{"formula": "ideal, defect-free fcc Cu", "case": "pulled normal to (320) at 0 K with the lateral lattice held and no shear, in its smallest cell, which allows no slip, tension positive", "xc": "DFT (PBEsol)", "stress along the loading direction at 36% strain [GPa]": 23.1, "stress along the loading direction at 36.75% strain [GPa]": 23.1, "stress along the loading direction at 37.5% strain [GPa]": 23.1, "stress along the loading direction at 39% strain [GPa]": 23.1, "stress along the loading direction at 42% strain [GPa]": 23.0, "stress along the loading direction at 45% strain [GPa]": 22.9}
{"formula": "perfect crystal of L12 Al3Sc", "case": "pulled normal to (111) at 0 K with the lateral lattice held and no shear, in its smallest cell, which allows no slip, tension positive", "xc": "RPBE", "stress along the loading direction at 30% strain [GPa]": 13.1}
{"formula": "Zr substituting for Ni at the Σ9 (221)[1-10] symmetric tilt grain boundary in CsCl-type NiAl", "case": "one Zr atom per 0.25 nm² of boundary, pulled along its normal at 0 K with the lateral lattice held, 56-site bicrystal 4.0 Å across at its narrowest with boundaries 14 Å apart, strain counted from the clean bicrystal's length, tension positive", "xc": "RPBE", "remark": "a lower structure of the boundary may exist; not fully relaxed; a rearranged structure's, as it has already given way in part", "stress along the loading direction at 27% strain [GPa]": 10.7}
{"formula": "Bi-substituted Σ7 (321)[1̄11] symmetric tilt GB of fcc Al", "case": "one Bi atom per 0.30 nm² of boundary, pulled along its normal at 0 K with the lateral lattice held, 52-site bicrystal 4.9 Å across at its narrowest with boundaries 14 Å apart, strain counted from the clean bicrystal's length, tension positive", "xc": "DFT (PBEsol)", "remark": "not fully relaxed; a rearranged structure's, as it has already given way in part", "stress along the loading direction at 30% strain [GPa]": 5.5, "stress along the loading direction at 33% strain [GPa]": 5.6}
{"formula": "perfect crystal of fluorite NiSi2", "case": "pulled normal to (113) at 0 K with the lateral lattice held and no shear, in its smallest cell, which allows no slip, tension positive", "xc": "RPBE", "stress along the loading direction at 0% strain [GPa]": -0.1, "stress along the loading direction at 3% strain [GPa]": 5.4, "stress along the loading direction at 6% strain [GPa]": 9.8, "stress along the loading direction at 9% strain [GPa]": 13.2, "stress along the loading direction at 12% strain [GPa]": 16.0, "stress along the loading direction at 15% strain [GPa]": 18.2}
{"formula": "a perfect crystal of C11b MoSi2", "case": "pulled normal to (101) at 0 K with the lateral lattice held and no shear, in its smallest cell, which allows no slip, tension positive", "xc": "DFT (PBEsol)", "stress along the loading direction at 30% strain [GPa]": 40.9}
{"formula": "(112̄1)[11̄00] symmetric tilt grain boundary in hcp Ti", "case": "pulled along its normal at 0 K with the lateral lattice held, 36-site bicrystal 5.1 Å across at its narrowest with boundaries 13 Å apart, 520 eV cutoff, strain counted from the clean bicrystal's length, tension positive", "xc": "RPBE", "remark": "a lower structure of the boundary may exist; the cell's two boundaries interact", "stress along the loading direction at 0% strain [GPa]": 0.0, "stress along the loading direction at 3% strain [GPa]": 4.2, "stress along the loading direction at 6% strain [GPa]": 7.4, "stress along the loading direction at 9% strain [GPa]": 10.1, "stress along the loading direction at 12% strain [GPa]": 12.0, "stress along the loading direction at 15% strain [GPa]": 13.5}
{"formula": "Σ3 symmetric tilt grain boundary in bcc W with boundary plane (112) and tilt axis [11̄0]", "case": "pulled along its normal at 0 K with the lateral lattice held, 20-site bicrystal 2.7 Å across at its narrowest with boundaries 13 Å apart, 450 eV cutoff, strain counted from the clean bicrystal's length, tension positive", "xc": "RPBE", "stress along the loading direction at 0% strain [GPa]": 0.2, "stress along the loading direction at 3% strain [GPa]": 12.6, "stress along the loading direction at 6% strain [GPa]": 22.2, "stress along the loading direction at 9% strain [GPa]": 29.7, "stress along the loading direction at 12% strain [GPa]": 34.8, "stress along the loading direction at 15% strain [GPa]": 38.7}